compound & symmetry & method & remark & B0 [GPa] \\
\hline
RbTaOI2Br2 & C2 & SevenNet-l3i5+D3(BJ) (machine-learned potential) & - & 18 \\
BaTa2O6 & P-31m & PET-OMAD-S (machine-learned potential) & - & 96 \\
FeMn4 & I4/m & SevenNet-0 (machine-learned potential) & not the ground state & 252 \\
La2ScSn2 & Immm & DFT-PBEsol & - & 62 \\
Mo4ZnInC2 & P-6m2 & PET-MAD-S 1.6 (machine-learned potential) & - & 170 \\
barium silver bromide (BaAgBr3) & #12 & DFT-PBEsol & - & 23 \\
GaAl3N3Sb & #8 & PET-MAD-S 1.6 (machine-learned potential) & - & 90 \\
Ba5Sb2OSe & #123 & DFT-PBEsol & - & 38 \\